DFT results

## Rb (Im-3m), Sr substituting for Rb, 1 in 32
rev-vdW-DF2 results
remark: doubtful: it includes the strain energy of another functional's geometry
substitutional energy: 0.39 eV

## S2SeZn3 (Imm2), Al replacing Zn (next to 2 S and 2 Se), 1 in every 15 substituted
DFT (PBEsol) results
substitutional energy: 1.12 eV